Computed values

C<sub>30</sub>H<sub>34</sub>O<sub>2</sub> in P-1, triclinic; r²SCAN+rVV10 shifted to the HSE06 gap; energy at which direct absorption first reaches 1 per micrometre 4.07 eV; computed absorption edge offset above E<sub>g</sub> 0.06 eV; energy at which direct absorption first reaches 10 per micrometre 4.10 eV; direct optical absorption coefficient α at λ = 589 nm 0.00 per μm; maximum theoretical PV efficiency for a 0.5-micrometer-thick absorber (direct absorption only) 0.0 %
Tb(HSeO<sub>3</sub>)(SeO<sub>3</sub>)·2H<sub>2</sub>O in P2<sub>1</sub>2<sub>1</sub>2<sub>1</sub>, orthorhombic; r²SCAN+rVV10 shifted to the HSE06 gap (remark: 4f levels left out); energy at which direct absorption first reaches 1 per micrometre 6.26 eV; computed absorption edge offset above E<sub>g</sub> 0.11 eV; energy at which direct absorption first reaches 10 per micrometre 6.31 eV; direct optical absorption coefficient α at λ = 589 nm 0.00 per μm; maximum theoretical PV efficiency for a 0.5-micrometer-thick absorber (direct absorption only) 0.0 %